First-principles data

formula, symmetry, method, plasma frequency [eV], rms Fermi velocity [×10⁵ m/s], resistivity times mean free path [×10⁻¹⁶ Ω m²], lowest plasma frequency [eV], highest plasma frequency [eV], resistivity times mean free path along best axis [×10⁻¹⁶ Ω m²]
Ga2RhCo, P4/mmm, r2SCAN, 4.09, 4.72, 16.9, 4.03, 4.20, 15.4